compound	system	theory	remark	isotropic ²⁷Al hyperfine coupling a [MHz]	axial ²⁷Al hyperfine coupling b (A∥ = a + 2b) [MHz]
AlN	zirconium incorporated on the aluminum sublattice paired with boron incorporated on the aluminum sublattice, charge -1, spin 1, about Cs symmetry, nucleus: Al with 4 N at 1.83 to 1.92 Å, 3.45 Å from the atom with the most spin, mean of 2 alike	r2SCAN on HSE06 geometries	sensitive to the k-mesh; the isotropic part lacks core polarization	12.0	0.67